Simulation summary

single Nb atom on freestanding monolayer 1H-MoSe₂ with an O_Se substitutional defect in the upper face
functional: HSE06+rVV10 on r²SCAN+rVV10 geometries
remark: not checked against measurements; the highest hop lies on one face, not in the crossing; assumes that the spin changes freely; at its deepest site the atom has taken the place of one Mo, which it pushed off; a lower state that displaces an atom of the sheet isn't counted
trans-sheet penetration energy barrier measured from the deepest adsorption or binding site: 2.19 eV

bare Ir(111), C atom (in C4H10AlO; bonded to 3 H and Al) of the adsorbed product of the step AlMe2(OiPr) → AlMe(OiPr)* + Me*, coverage 0.98 per nm²
functional: r²SCAN+rVV10
remark: the product may have lower forms
carbon–hydrogen bond length: 1.09 angstrom
carbon–aluminum bond length: 1.95 angstrom
vertical distance above the highest heavy atom of the adsorbate-free surface: 3.8 angstrom

bare Nb(110), ordered monolayer of the phosphonic acid C12H27O3P (R-PO(OH)2 → RPO3H* + ½ H2, R = dodecyl), 5.21 molecules per nm², 2 per cell
functional: r²SCAN+rVV10 on rev-vdW-DF2 geometries
remark: not checked against measurements
ΔE_rxn per molecule (vs uncoated surface + gas, negative if favourable): -4.20 eV
work function of the surface without the monolayer: 4.67 eV

TaN (space group #187), potassium diffusing by the vacancy mechanism, on Ta's site, paired with a vacancy of Ta, rich limits set by the pure elements or spontaneous vacancies, ignoring other compounds
functional: optB86b-vdW on r²SCAN geometries
remark: the same calculation in r2SCAN missed its lab check; a structure wasn't relaxed in its final electronic state; diffusion in real samples may be far faster
activation energy for diffusion including vacancy formation in the tantalum-rich limit: 6.40 eV
activation energy for diffusion including vacancy formation in the nitrogen-rich limit: 3.73 eV

outward migration of atomic hydrogen at the scandium-terminated (010) surface of ScSi, axes c < a < b, the most weakly bound atom of an adsorbed layer of 10.3 H atoms/nm² (6 per cell), with the others left on the surface, from its most stable site 2.15 to 4.3 Å deep to that up to 2.15 Å deep
functional: RPBE on rescaled rev-vdW-DF2 geometries
remark: not checked against measurements
effective barrier for the overall process, ZPE not included: 0.82 eV

amorphous indium zinc oxide with an atomic In:Zn ratio of 5:1, O atom (bonded to 4 In; 3.03 Å from the defect) at an O vacancy holding one H (charge +1; as H on metal; the missing O was bonded to 2 In and 1 Zn; nearest metals Zn at 1.9 Å, In at 2.2 Å, In at 2.5 Å, Zn at 3.2 Å and In at 3.2 Å)
functional: r2SCAN
remark: not checked against measurements; a learned potential made the glass; without the cell's charged background, about 0.2 eV higher per unit of positive charge; with the core hole its sign may differ
initial-state oxygen 1s core-electron binding energy minus its mean value in the film without defects: 0.63 eV
initial-state ΔBE(O 1s) vs. the same atom without the defect: 0.07 eV

initially bare Si₀.₅Ge₀.₅(100)-p(2×2) with buckled dimers after adsorption of 9.8 F per nm², 1.23 nm² cell
functional: r²SCAN+rVV10
remark: a rebuilt layer, which a real surface needn't reach; one random arrangement of the alloy
mean Bader charge of lifted surface Si bonded to 3 F from the added atoms, before modification: 0.03 e

amorphous mixed oxide of indium, gallium and zinc in the atomic proportions 1:4:1, O atom (bonded to 3 Ga; 3.75 Å from the defect) at an O vacancy holding one H (charge +1; as H on metal; the missing O was bonded to 2 Ga; nearest metals Ga at 1.8 Å, Ga at 2.4 Å, Zn at 2.7 Å, Ga at 2.9 Å and Zn at 3.0 Å)
functional: LAK on r²SCAN geometries
remark: such values missed their lab check; a learned potential made the glass
¹⁷O NMR quadrupolar coupling parameter C_Q: 4.72 MHz

unterminated amorphous InGaZnO₄, reaction ZnEt2 → ZnEt* + Et* (dissociative adsorption), 1.16 nm² cell
functional: r²SCAN+rVV10
remark: one patch of a glass that a learned potential made; charges from the smooth valence density
total Bader charge of the atoms that came from the gas, with the products adsorbed: 0.33 e

clean (100)-oriented MgO surface, C atom (bonded to 3 H and C; one of 2 alike) of intact adsorbed AlMe2(OiPr), coverage 0.71 per nm²
functional: r²SCAN+rVV10
C-H bond length (min): 1.09 angstrom
largest bonded C–H distance: 1.10 angstrom
bond length d(C-C): 1.52 angstrom
vertical distance above the highest heavy atom of the adsorbate-free surface: 3.3 angstrom

gaseous PO2Br, name: bromodioxophosphorus
functional: binary-encounter-Bethe (BEB) theory on G0W0 levels//ωB97X-D3(BJ)
remark: not checked against measurements
energy of the electron-impact ionisation cross-section maximum: 82 eV

zinc blende BP, arsenic at an interstitial site, charge +1
functional: HSE06
remark: from a small supercell, whose images affect the defect strongly
d(As–P) for the 2nd closest P atom: 2.42 angstrom
bond-stretching force constant between arsenic and its 2nd closest phosphorus atom: 6.9 eV/Å²
arsenic–phosphorus separation for the 3rd to 4th closest neighbouring phosphorus atoms: 2.60 angstrom
As–P stretching force constant for the 3rd to 4th nearest P atoms: 3.9 eV/Å²

GaAlSb2 (space group P-4m2), Ir on Ga's site, an ordered alloy
functional: HSE06
remark: a lower state may be missing
maximum stable charge state, q_max: 1 e

CH₃CH₂I on MeCp-covered Ru(0001) (MeCp coverage 1.9 nm⁻²), 1.59 nm² cell
functional: rev-vdW-DF2
remark: this method missed its lab check on clean surfaces
adsorption energy, with more negative values meaning stronger binding: -1.20 eV

amorphous mixed oxide of indium, gallium and zinc in the atomic proportions 3:2:1, In atom (bonded to 5 O; to 6 O without the defect; 2.50 Å from the defect) at an O vacancy (charge +2; the missing O was bonded to 4 In; nearest metals In at 2.2 Å, In at 2.4 Å, In at 2.5 Å, In at 2.5 Å and In at 3.0 Å)
functional: LAK on r²SCAN geometries
remark: such values missed their lab check, which had only other elements; a learned potential made the glass
¹¹⁵In quadrupole coupling C_Q (eQV_zz/h): -290 MHz

unfunctionalized RuAl(110), ordered monolayer of the thiol C18H38S (R-SH → RS* + ½ H2, R = octadecyl), 5.32 molecules per nm², 2 per cell
functional: optB88-vdW on rev-vdW-DF2 geometries
remark: not checked against measurements; r2SCAN+rVV10's magnetism here may be an artefact; noisy by about 0.05 eV
work function of the surface without the monolayer: 4.91 eV

first intermediate along the Si–N bond-breaking pathway for Si(NH₂)₂(OH)-NHSiH₃ (SiN_x cluster model) + HF in water, 4 further explicit waters, etchant at 1 mol/L, associative path; at this point: adduct
functional: ωB97M-V/SMD//B3LYP-D4
Wiberg bond index (WBI) for the Si-N bond to the departing group: 0.76
IAO net charge q(Si) of the central atom: 1.81 e
IAO-derived partial atomic charge on the N being displaced: -1.19 e
Wiberg bond index of the newly formed Si–F bond: 0.48

Pd (space group #225), substitutional Nb on the Pd site at the 1/2⟨110⟩ edge dislocation, Burgers vector 1/2⟨110⟩, line along ⟨112⟩, glide plane (111), one defect per 9.5 Å of line
functional: PBEsol
distance between Nb and its closest neighboring atom at the core: 2.65 angstrom
Löwdin Q(Nb), core site: 0.36 e
lowest-energy site to core center distance: 3.9 angstrom
excess Voronoi volume of its most stable site in the clean dislocation core: 3.8 %

Cl-doped 2H-WSe₂ (P63/mmc, 6.25% of Se sites substituted, 2.0×10²¹ cm⁻³), bulk layered crystal, periodic array of neutral dopants, at the undoped r2SCAN+rVV10 lattice, no spin-orbit coupling
functional: TASK on r²SCAN+rVV10 geometries
remark: the same calculation in HSE06 missed its lab check
calculated carrier-induced bandgap shift at matched electron density (undoped host, uniform neutralising background): -0.019 eV

antiferrodistortive TiSrO₃, gold incorporated on the titanium sublattice, charge -2, spin 1/2, about C1 symmetry, nucleus: Sr with 11 O at 2.55 to 2.91 Å, 3.4 Å from the atom with the most spin
functional: PBEsol on HSE06 geometries
remark: this charge is never the stable one; some of the distortion may be the host's own; the isotropic part lacks core polarization
isotropic ⁸⁷Sr hyperfine coupling constant: 0.68 MHz
axial part (A∥ − A_iso)/2 of the ⁸⁷Sr hyperfine interaction: -0.03 MHz

initially bare α-Al2O3(1-102), after adsorbing 4.1 HF per nm², 1.22 nm² cell
functional: HSE06//r²SCAN+rVV10
shift of the vacuum level from the unmodified surface, relative to the potential deep in the slab: 1.46 eV

reaction cyclo[C(CH3)N(CH3)SiH2N(CH3)]* → SiH2N(C(CH3)(NCH3))(CH3)* on Ni/Si-terminated NiSi(010) (axes b < a < c)
functional: rev-vdW-DF2
remark: this method missed its lab check
activation energy from the adsorbed reactant: 0.46 eV

fluorinated monoclinic HfO2(-111), with 18.3 F per nm², one impact of a neutral 75 eV Ar atom, incident along the normal, aimed at a point 0.1 Å from the highest Hf atom, on a line that passes 0.54 Å from F 1.8 Å above the top and 0.10 Å from Hf at the top, slab at 0 K
functional: r2SCAN
remark: not checked against measurements; one trajectory, not a mean
residual energy change ΔE (relaxed slab and departed species at rest minus unperturbed slab and free projectile): 7.66 eV

amorphous indium gallium oxide with an atomic In:Ga ratio of 3:1, In atom (bonded to 5 O and 1 H; to 5 O without the defect; 2.19 Å from the defect) at an O vacancy with one H 2.3 Å away (charge -1; as H on metal; the missing O was bonded to 3 In; the metals nearest to the vacant site are In at 1.3 Å, In at 2.0 Å, In at 2.5 Å, In at 3.7 Å and In at 3.8 Å)
functional: HSE06 on r²SCAN geometries
remark: such values missed their lab check, which had only other elements; a learned potential made the glass; the structure isn't a minimum in HSE06; it may ionize in a larger cell; metals trap two of the electrons, and in HSE06 such forms are almost never as stable as charge +1
¹¹⁵In quadrupole coupling C_Q (eQV_zz/h): -128 MHz